B3AlN3As in P3m1 / PET-MAD-S 1.6 (machine-learned potential) / lowest optical phonon at the zone centre (negative if imaginary): -54.93 cm⁻¹